## Sn2GeSi (P-4m2)
PBE+D3 results
remark: doubtful: the k-mesh, or the interpolation on it, may be too coarse; without LO-TO splitting
highest-frequency Γ mode without LO–TO splitting: 315 cm-1